* YBiS (P4/nmm): PBEsol formation energy -1.31 eV per atom
* Pb3HgTe4 (P-1), P-1 ordered phase: PET-OMat-S (machine-learned potential) bulk modulus 24 GPa
* Na2ScTiO4 (P2/m), +2.4% biaxial strain in the (001) plane: PBEsol+DMFT largest lasting moment of a d shell in the paramagnet 0.941 μB, largest instantaneous moment of a d shell 1.326 μB
* Cu3In2Sn3 (R-3m): r2SCAN density 7.766 g/cm³, mean distance to the nearest neighbour 2.857 Å, lattice constant a 6.790 Å, lattice constant c 12.47 Å, mean distance from the Cu site to its 12 nearest neighbours 3.126 Å
* MgSn2PbTe4 (P2/m): WC shear modulus (Hill average) 26.25 GPa, Young's modulus (Hill average) 66.68 GPa, Poisson's ratio (Hill average) 0.270, longitudinal speed of sound in a polycrystal 3.565 km/s, transverse speed of sound in a polycrystal 2.001 km/s, elastic Debye temperature 211.0 K
* Zr3Pt4P4 (I-42m): HSE06 calculated band gap 1.26 eV
* Co2S (Cmcm): r2SCAN+D3(BJ) calculated band gap 0.00 eV
* Mg2Pb3GeSn2S8 (C2/m): r2SCAN (remark: doubtful: the gap is so narrow that the bands may be inverted) mean electron effective mass 0.17 electron masses
* Cu2TiSe2Te (Imm2), (001)-plane biaxial strain: -3%: SevenNet-0 (machine-learned potential) volume 23.5 Å³ per atom
* Li5Co2S4Br (Imm2): PET-OMat-S (machine-learned potential) (remark: without LO-TO splitting) highest zone-center phonon frequency 335 cm⁻¹
* Ba3Mg6Pt3Ag2Au (Fmm2), (010)-plane biaxial strain: -1.5%: PET-OMAD-S (machine-learned potential) volume 23.3 Å³ per atom
* Mg3HgZn4Se8 (P3m1): r2SCAN mean electron effective mass 0.14 electron masses